Computed values

Q: What does DFT (PBE) give for H1 Si4 (space group P2/m, monoclinic)?
A: The magnetization M is 0.0 μB per atom.

Q: What does r2SCAN+U give for Al3 O12 V5 (space group P1, triclinic)?
A: The magnetization M is 0.0 μB per atom.

Q: What does r2SCAN+U+rVV10 give for Cl6 Cs2 Li1 Mo1 (space group R-3, rhombohedral)?
A: The magnetization M is 0.0 μB per atom.

Q: What does r2SCAN+rVV10 give for CsBiTe2 (space group P-3m1)?
A: The magnetization M is 0.0 μB per atom.

Task: estimate the r2SCAN+D4 result for Bi3 I3 S2 Se1 (space group P63cm, hexagonal).
Answer: magnetization M 0.0 μB per atom

Q: What does r2SCAN meta-GGA give for Co3 Mg1 Rh4 (space group Im-3m, cubic)?
A: The magnetization M is 1.3 μB per atom.

Q: What does r2SCAN meta-GGA give for Al1 Sb1 Te4 Zn4 (space group I-4, tetragonal)?
A: The magnetization M is 0.0 μB per atom.

Q: What does r2SCAN+U give for Cs2 F12 K2 Ti3 (space group C2/m, monoclinic) (remark: the magnetic order is undecided)?
A: The magnetization M is 0.2 μB per atom.